Relaxed structures from a DFT study of interstitial H near the interface of HfO2/SiO2 on Si0.5Ge0.5(001) strained to Si

They can include metastable forms and reference structures, such as a clean host or a free molecule. Learned potentials proposed many of the starting structures, and made any amorphous part.

A periodic cell (Ge80H9Hf66O260Si164, charge -1), relaxed in HSE06:
579
Lattice="10.8885 10.8885 0 -10.8885 10.8885 0 1.0953 -0.3708 38.3968" pbc="T T T"
O -8.05 13.625 0.009
O 2.84 13.625 0.008
O -2.58 8.116 0.057
Si -1.437 9.265 0.146
O -2.581 19.003 0.057
Si -1.437 20.152 0.147
Si 1.959 7.056 0.248
Si -6.872 9.437 0.228
Si 4.02 9.438 0.235
Si -6.869 14.739 0.171
Si 4.02 14.74 0.171
Si 1.956 17.942 0.246
Si 1.591 1.728 0.278
Si 1.592 12.617 0.278
Si -3.683 6.965 0.351
Si -3.424 12.691 0.443
Si 7.464 12.688 0.447
Si -1.794 14.499 0.448
Si -3.684 17.853 0.353
Si -1.794 3.609 0.451
Si 0.193 8.107 1.445
Si 0.192 18.993 1.445
Ge -5.302 8.226 1.523
Ge 5.59 8.225 1.53
Si -8.067 10.976 1.503
Si 2.821 10.977 1.507
Si 3.007 5.481 1.577
Si -2.431 10.925 1.571
Si 8.458 10.921 1.575
Si -5.259 13.636 1.554
Si 5.629 13.637 1.556
Si 3.004 16.369 1.576
Ge 0.058 2.795 1.671
Si -2.593 5.408 1.688
Ge 0.057 13.685 1.669
Si -2.592 16.295 1.689
Si -1.14 6.791 2.932
Ge -9.367 9.517 2.886
Ge 1.522 9.518 2.889
Ge -3.897 9.602 2.939
Ge 6.995 9.597 2.949
Si -6.652 12.268 2.91
Si 4.236 12.269 2.915
Si -1.14 17.677 2.935
Ge 1.532 4.195 2.977
Ge -6.594 6.844 3.018
Ge 4.297 6.841 3.023
Ge 1.528 15.085 2.977
Ge -1.155 1.318 3.104
Ge -3.981 4.096 3.07
Ge -1.157 12.209 3.102
Ge -3.981 14.981 3.068
Si 2.899 2.742 4.304
Si -2.524 8.172 4.286
Si -5.324 10.916 4.341
Si 5.565 10.916 4.344
Si 2.894 13.634 4.305
Si -2.519 19.052 4.298
Si -2.55 2.736 4.414
Si 0.15 5.492 4.403
Si -7.987 8.226 4.356
Si 2.903 8.225 4.357
Ge -10.65 10.839 4.45
Ge 0.236 10.844 4.449
Si -2.55 13.625 4.416
Si 0.147 16.379 4.408
Ge -5.282 5.495 4.492
Ge 5.611 5.49 4.495
Ge 1.594 1.41 5.801
Si -1.186 4.103 5.777
Ge 4.17 4.094 5.796
Ge 1.552 6.843 5.754
Ge -3.852 6.89 5.814
Ge 7.044 6.874 5.827
Ge -1.238 9.509 5.78
Ge 9.656 9.507 5.787
Si -6.638 9.56 5.766
Si 4.252 9.557 5.768
Ge -3.93 12.245 5.756
Ge 6.961 12.246 5.757
Ge 1.588 12.302 5.803
Si -1.191 14.99 5.785
Ge 4.164 14.99 5.794
Ge 1.549 17.736 5.755
Si 0.149 2.741 7.176
Si -2.515 5.464 7.17
Si 2.882 5.503 7.194
Si -5.302 8.214 7.189
Ge 0.163 8.169 7.199
Si 5.595 8.207 7.186
Si -7.954 10.909 7.19
Si -2.557 10.916 7.171
Si 2.931 10.913 7.184
Si 8.333 10.914 7.172
Ge -5.289 13.629 7.181
Si 0.143 13.632 7.184
Ge 5.594 13.634 7.172
Si -2.513 16.337 7.2
Si 2.876 16.397 7.196
Ge 0.165 19.054 7.211
Si -1.212 1.379 8.551
Ge -3.91 4.14 8.567
Ge 1.535 4.115 8.566
Si -6.646 6.834 8.577
Ge -1.217 6.813 8.627
Si 4.256 6.822 8.569
Ge 6.998 9.548 8.582
Ge -9.344 9.57 8.597
Ge -3.894 9.555 8.585
Ge 1.544 9.565 8.586
Ge -6.643 12.279 8.627
Si -1.218 12.263 8.559
Ge 4.244 12.28 8.618
Ge -3.91 15.002 8.604
Ge 1.526 15.013 8.57
Ge -1.218 17.706 8.646
Si 0.093 10.885 9.944
Si 8.322 13.624 9.931
Si 2.927 2.816 9.993
Ge 0.166 5.448 10.039
Si 5.582 5.469 9.986
Si -7.976 8.184 9.983
Si -2.555 8.203 10.019
Si 2.929 8.187 9.954
Si 8.331 8.206 10.036
Ge -5.233 10.933 10.044
Ge 5.651 10.931 10.025
Si 10.976 10.884 9.95
Si -2.56 13.594 9.98
Si 2.92 13.71 9.98
Si 5.577 16.36 9.967
Ge 0.167 16.341 10.062
Ge 1.522 1.378 11.223
Ge 1.525 12.266 11.216
Ge -1.281 4.077 11.392
Si 4.283 4.132 11.435
Ge -3.939 6.815 11.372
Ge 6.929 6.834 11.392
Ge 1.562 6.87 11.396
Ge -6.611 9.526 11.408
Ge 4.285 9.51 11.391
Si -1.225 9.55 11.415
Si 9.636 9.589 11.429
Ge 7.021 12.332 11.443
Ge -1.284 14.971 11.417
Si 4.281 15.029 11.414
Ge 1.539 17.774 11.448
Ge -3.879 12.305 11.517
Si -7.99 10.989 12.639
Si 2.91 10.984 12.613
Ge 0.127 2.633 12.696
Ge 0.152 13.531 12.696
Si -2.61 5.473 12.8
Si 2.939 5.524 12.785
Si 0.145 8.207 12.782
Si 5.589 13.649 12.84
Si -2.615 16.378 12.813
Si 2.969 16.422 12.791
Si 0.093 19.117 12.82
Ge -5.236 8.175 12.901
Ge 5.684 8.243 12.919
Si -2.569 10.831 12.893
Si 8.23 10.854 12.86
Si -5.278 13.688 12.908
Ge 1.529 4.082 13.981
Ge -9.305 9.626 14.034
Ge 1.603 9.621 14.01
Ge 1.603 14.945 13.978
Si -1.217 6.832 14.133
Si -6.671 12.225 14.14
Si 4.25 12.181 14.121
Ge 9.695 12.147 14.21
Ge -1.16 12.157 14.227
Si -1.233 17.698 14.178
Ge 4.145 6.916 14.306
Ge 6.943 15.007 14.283
Ge -3.931 15.083 14.359
Ge 4.191 17.773 14.374
Ge 7.179 9.42 14.496
Ge -3.874 9.524 14.461
Si -0.019 5.225 15.31
Si 2.664 13.375 15.344
Si 0.036 16.065 15.275
Si 2.604 2.525 15.359
Si 5.134 10.415 15.402
Si 0.51 0.21 15.512
Si -2.199 2.971 15.457
Si -7.644 8.804 15.506
Si 3.28 8.836 15.483
Si -5.853 10.457 15.484
Si 0.544 11.09 15.496
Si -2.18 13.856 15.468
Si -5.045 5.767 15.64
Si 5.745 5.871 15.653
Si -2.64 7.831 15.754
O 1.512 1.44 15.906
O -1.1 4.115 15.908
O 1.553 12.306 15.888
O -0.949 14.864 15.867
O 6.737 7.121 16.045
O -3.84 6.779 16.07
Si -2.516 17.959 16.13
H 0.72 5.869 16.416
H 0.731 16.718 16.409
H -2.373 16.549 16.593
O 3.083 3.311 16.703
O 3.127 14.145 16.706
H 5.288 10.912 16.804
O -2.71 13.123 16.83
O 8.173 13.112 16.814
O 0.335 10.293 16.918
H -5.604 10.928 16.878
O 0.334 21.184 16.938
O 2.521 8.721 16.971
O 2.495 19.579 16.992
O 5.123 5.415 17.084
O 5.165 16.269 17.067
O -1.943 8.056 17.237
O -1.928 18.818 17.405
Si 1.315 9.376 17.846
Si 1.32 20.288 17.874
Si 2.625 3.386 18.249
Si 2.661 14.201 18.25
O -0.826 5.906 18.328
Si -2.98 13.634 18.334
Si 7.91 13.593 18.327
O 6.522 14.418 18.29
O -4.37 14.46 18.276
O 1.109 3.994 18.378
O 1.147 14.795 18.404
Si 5.34 4.655 18.472
Si -1.062 7.498 18.488
O 0.374 8.232 18.499
Si 5.354 15.511 18.464
O -0.627 16.796 18.466
Si -0.98 18.358 18.632
O 0.399 19.191 18.619
O -1.609 3.458 18.803
O -1.603 14.38 18.801
O 2.738 12.723 18.876
O -8.182 12.798 18.874
O 3.853 4.197 18.957
Si -0.344 4.487 18.957
O -8.847 10.276 19.028
O 3.875 15.04 18.951
Si -0.275 15.32 19.014
O 1.971 10.224 19.061
O -3.359 12.411 19.3
O 7.55 12.358 19.282
O -4.933 5.567 19.638
O 5.952 5.582 19.655
Si -8.766 11.668 19.842
O -1.825 7.76 19.932
Si 2.107 11.626 19.855
O -1.781 18.597 20.048
O 0.619 1.282 20.221
O 0.618 12.173 20.241
O -4.175 10.093 20.302
O 6.746 10.055 20.322
O -0.13 4.713 20.534
Si -3.304 11.449 20.578
Si 7.602 11.423 20.58
O -0.076 15.479 20.601
O -1.713 11.146 20.783
O 9.193 11.137 20.805
Si -4.476 5.184 21.142
O -7.894 11.511 21.188
O 2.974 11.47 21.206
Si -4.469 16.073 21.152
Si -0.432 1.035 21.392
O -3.033 4.533 21.424
Si -0.449 11.915 21.397
O -3.019 15.431 21.422
Si -1.646 7.986 21.53
Hf -4.846 8.801 21.612
Hf 6.052 8.783 21.632
Si -1.64 18.861 21.631
O -4.477 6.659 21.839
O -5.564 15.04 21.791
O 5.31 15.051 21.785
O 6.417 6.649 21.867
O -0.485 8.937 21.937
O 3.303 5.766 22.01
O -3.767 12.104 21.973
O 7.122 12.094 21.962
O 3.279 16.655 22.011
O -0.515 19.854 22.032
Hf -1.133 4.467 22.144
O -0.805 2.414 22.238
O -6.688 8.233 22.213
O 4.205 8.232 22.238
Hf -1.137 15.33 22.179
O -2.993 8.555 22.35
O -0.828 13.279 22.265
O -1.533 6.572 22.38
O 7.886 8.534 22.418
O 2.882 3.163 22.51
Si 3.929 4.373 22.537
O 1.606 7.705 22.483
O 2.883 14.043 22.52
Si 3.917 15.265 22.536
O -1.507 17.448 22.47
O 1.602 18.616 22.488
O 0.248 0.298 22.667
Si 3.064 7.192 22.713
O 0.205 11.158 22.674
Si 3.059 18.09 22.705
O 5.472 10.249 22.909
O -5.411 10.251 22.907
Hf -7.717 11.942 23.101
Hf 3.169 11.927 23.113
O 0.427 4.812 23.48
Hf 0.741 9.232 23.457
O 0.422 15.688 23.502
Hf 0.759 20.143 23.491
Hf -3.269 6.635 23.645
O -8.227 9.974 23.614
O 2.637 9.958 23.621
Hf -3.279 17.51 23.689
Hf 6.623 11.737 23.848
Hf -4.268 11.74 23.856
O -5.962 12.823 23.905
O 4.932 12.822 23.901
O 1.633 1.834 24.074
O 1.621 12.708 24.064
O 3.878 4.601 24.192
O -4.378 5.014 24.161
O 3.876 15.495 24.191
O -4.387 15.885 24.176
Hf -0.406 1.556 24.28
O -1.995 4.871 24.273
Hf -0.414 12.426 24.293
O 8.45 12.876 24.335
O -2.001 15.743 24.314
O 3.386 7.209 24.387
O -4.963 7.609 24.382
O 5.917 7.6 24.408
O -2.446 12.866 24.356
O 3.393 18.108 24.378
Hf 1.88 3.842 24.514
Hf -6.393 9.197 24.458
Hf 4.489 9.192 24.457
Hf 1.881 14.718 24.519
O 0.612 7.829 24.992
O 0.619 18.724 25.005
Hf -0.428 6.036 25.06
O -2.123 7.442 25.108
O -0.213 10.603 25.07
O 10.685 10.623 25.068
Hf -0.426 16.928 25.066
O -2.123 18.33 25.134
O -4.628 10.158 25.228
O 6.258 10.159 25.227
Hf 5.075 5.913 25.339
Hf 7.541 14.5 25.345
Hf 5.083 16.812 25.322
O -7.136 11.226 25.417
O 3.75 11.225 25.4
Hf -3.355 14.491 25.366
O 0.149 3.074 25.593
O 0.155 13.948 25.602
O 1.409 5.489 25.794
O 1.414 16.377 25.795
O -4.286 12.566 25.866
O 6.616 12.569 25.856
Hf -6.322 13.078 26.043
Hf 4.579 13.079 26.035
O 2.748 3.018 26.234
O 2.755 13.894 26.232
Hf 2.191 7.322 26.345
O -5.271 14.896 26.287
O 5.627 14.899 26.265
Hf 2.199 18.207 26.348
O -7.141 8.779 26.359
O 3.745 8.778 26.359
O -4.154 6.274 26.664
O 6.737 6.265 26.673
O 3.796 16.917 26.842
O -1.069 6.001 26.936
O 3.786 6.031 26.85
O -2.246 9.767 26.854
O 8.651 9.771 26.857
O -1.058 16.888 26.947
Hf -2.551 7.582 27.108
Hf 8.34 7.581 27.126
Hf -0.326 10.424 27.123
Hf 10.569 10.434 27.124
Hf -4.025 10.649 27.089
Hf 6.868 10.648 27.084
O 1.497 0.777 27.193
O -2.863 3.758 27.241
O 1.319 9.121 27.207
Hf -7.83 10.473 27.248
Hf 3.058 10.474 27.24
O 1.491 11.659 27.189
O 1.32 20.013 27.21
O -2.867 14.641 27.259
O -0.92 1.46 27.378
O -0.926 12.34 27.379
Hf 0.975 2.715 27.494
Hf 0.974 13.596 27.497
O -6.162 11.797 27.691
O 4.732 11.79 27.678
O -4.353 8.829 27.894
O 6.543 8.829 27.894
Hf -4.34 4.92 28.227
Hf -4.341 15.807 28.242
O -0.875 7.938 28.347
O 1.976 6.904 28.403
O 1.986 17.794 28.403
O -0.877 18.824 28.362
O -0.465 3.918 28.533
O -3.591 12.028 28.52
O 7.298 12.032 28.513
O -0.465 14.798 28.538
O 2.275 3.79 28.656
Hf -1.977 13.383 28.718
Hf 8.91 13.391 28.712
O 2.276 14.676 28.653
Hf 3.415 5.472 28.832
O -5.948 14.579 28.822
O 4.945 14.573 28.799
Hf 3.418 16.356 28.825
O -2.826 6.177 28.875
O -2.824 17.061 28.887
Hf -0.895 5.862 29.076
Hf -0.892 16.743 29.083
O -5.633 6.398 29.18
O 5.253 6.404 29.182
O -8.08 9.719 29.212
O 2.809 9.72 29.205
O -0.231 10.328 29.204
O 10.66 10.331 29.201
Hf 0.869 8.512 29.31
Hf 0.869 19.398 29.312
Hf -5.258 12.773 29.539
Hf 5.632 12.773 29.532
O 0.956 1.87 29.69
Hf -5.085 8.335 29.721
Hf 5.802 8.341 29.721
O 0.958 12.754 29.689
O -3.555 14.349 29.748
O 7.333 14.356 29.739
O -5.445 10.489 29.986
O 5.441 10.492 29.983
O -7.124 12.399 30.234
O 3.766 12.4 30.225
O 0.208 6.94 30.442
O 0.219 17.82 30.444
Hf 2.39 2.973 30.535
Hf 2.391 13.86 30.533
O -1.582 12.759 30.606
O 9.303 12.762 30.599
O 2.926 5.111 30.712
O -3.474 8.215 30.704
O 7.412 8.219 30.703
O 2.933 15.994 30.707
Hf -7.24 10.371 30.858
Hf 3.645 10.372 30.853
Hf 0.04 11.372 30.916
Hf 10.927 11.375 30.915
O -1.313 4.65 31.081
O -1.313 15.537 31.084
O -6.439 8.484 31.226
O 4.446 8.487 31.225
O 0.938 9.358 31.217
O 0.928 20.245 31.218
O -5.003 13.386 31.581
O 5.885 13.391 31.573
Hf -2.926 14.127 31.736
Hf 7.962 14.13 31.729
O 1.978 0.844 31.93
O 1.982 11.736 31.928
O 1.096 3.686 31.991
O 1.097 14.575 31.989
Si -0.273 4.493 32.295
Si -3.14 8.404 32.27
Si 7.748 8.405 32.269
Si -0.272 15.381 32.297
O 3.54 3.388 32.393
O -3.781 4.922 32.415
O 3.539 14.274 32.392
O -3.782 15.81 32.418
O -1.683 7.84 32.526
Hf 0.306 7.864 32.475
O -1.684 18.727 32.523
Hf 0.305 18.75 32.476
O 2.431 7.215 32.59
O -0.976 10.981 32.608
O 9.911 10.988 32.607
O 2.432 18.102 32.588
O -3.387 9.947 32.651
O 7.502 9.948 32.652
Hf 2.547 5.188 32.79
Si -6.03 13.488 32.846
Si 4.862 13.49 32.843
Hf 2.549 16.076 32.787
O 0.386 5.809 32.942
O 0.386 16.696 32.946
O -7.64 9.84 33.026
O 3.25 9.842 33.026
O -3.043 12.588 32.959
O 7.842 12.591 32.955
O -4.347 7.588 33.083
O 6.541 7.588 33.082
O -6.608 12.007 33.208
O 4.286 12.008 33.205
O 4.765 5.954 33.272
Hf -6.796 7.952 33.29
Hf 4.091 7.954 33.289
Si -2.444 11.131 33.256
Si 8.443 11.136 33.255
Si -8.115 11.36 33.32
Si 2.778 11.363 33.318
O 4.766 16.841 33.272
O -1.082 3.577 33.397
Si -4.475 5.939 33.423
Si 6.412 5.94 33.424
O -1.08 14.464 33.398
O -5.437 14.203 34.184
O 5.454 14.204 34.181
O 0.321 8.716 34.265
O 0.319 19.604 34.265
O 1.945 0.776 34.63
O 1.948 11.668 34.628
O 2.474 5.213 34.747
O 2.475 16.099 34.744
O -3.671 5.843 34.836
O -3.673 16.733 34.837
O -2.598 10.953 34.877
O 8.29 10.958 34.876
Si -0.875 3.426 35.06
O 3.452 7.622 35.143
Si -0.875 14.313 35.062
O 3.452 18.508 35.142
O 0.646 2.87 35.409
O 0.647 13.759 35.41
O -1.222 4.907 35.585
O -1.599 7.456 35.576
O -2.073 13.388 35.581
O 8.815 13.392 35.581
O -1.225 15.794 35.586
O -1.599 18.344 35.577
O 3.506 2.525 35.655
Si -0.107 8.137 35.7
O 3.508 13.416 35.654
Si -5.758 13.676 35.71
Si 5.131 13.678 35.709
Si -0.108 19.024 35.7
Si 1.98 1.939 35.77
Si -2.369 6.051 35.796
Si 2.476 6.463 35.767
O -4.671 12.452 35.826
O 6.218 12.455 35.827
Si 1.982 12.828 35.77
Si -2.371 16.939 35.798
Si 2.475 17.348 35.765
Si -3.06 12.129 35.882
Si 7.829 12.132 35.884
O 0.97 6.988 36.048
O 0.969 17.873 36.044
O -0.056 9.208 36.948
O -0.054 20.094 36.949
O -5.43 14.666 36.962
O 5.459 14.668 36.962
O 1.897 1.227 37.218
O 2.888 5.895 37.23
O 1.9 12.115 37.217
O 2.886 16.78 37.228
O -2.98 5.96 37.293
O -2.982 16.847 37.294
H -5.186 9.617 37.375
H 5.709 9.619 37.384
O -2.747 11.677 37.386
O 8.143 11.679 37.387
H -0.245 3.654 37.508
H -0.243 14.547 37.506
O -6.9 7.95 38.214
O 3.994 7.952 38.218
